PBEsol+DMFT predicts that a (100)-oriented film of Ir₂CoNi (about 7 Å thick) has a largest long-lived d-shell local moment in the paramagnetic state of 1.224 μ_B, an instantaneous d-shell moment (maximum over sites) of 1.762 μ_B and a quasiparticle mass enhancement 1/Z of 1.904. HSE06 gives sodium substituting for calcium in ordered CsCaP₀.₅As₀.₅ (P4mm, no. 99) (1 in 8) a computed max. energy gap near E_F of 1.766 eV, a computed highest occupied to lowest unoccupied eigenvalue gap of 0.094 eV, a total magnetization of the cell of 1 μ_B and a largest atomic spin magnetic moment of 0.172 μ_B.